Calculated properties

| Formula | System | Theory | Remark | Result |
|---|---|---|---|---|
| methylated a-SiO$_{2}$ representing SiOCH, with surface densities of 2.8 nm⁻² for Si-CH$_{3}$ and 1.4 nm⁻² for OH | reaction O-H* + benzaldehyde → O-(benzaldehyde·H)*, 1.45 nm² supercell | rev-vdW-DF2//r²SCAN+rVV10 | r2SCAN+rVV10 missed its lab check on barriers; a lower, reacted state exists; one patch of a glass that a learned potential made; the slab may have a lower form | activation barrier from the adsorbed state 1.45 eV |
| OH/H-terminated Si(100)-(2×1) (one of each per dimer, all OH on the same side of the dimer row) | reaction BuSH → SBu* + H* (by S-H scission, opening one of the surface's Si-Si bonds; BuSH = butanethiol), 1.18 nm² supercell | rev-vdW-DF2//r²SCAN+rVV10 | r2SCAN+rVV10 missed its lab check on barriers | activation barrier from the adsorbed state 1.51 eV; apparent activation energy relative to the separated reactants 0.86 eV |